ZnF2 (Pbcn) by derived from first-order quasi-harmonic phonons in HSE06 (with r2SCAN's k-mesh correction) -> Δα (highest minus lowest axial CTE, HSE06, T = 300 K) 8.0 ppm/K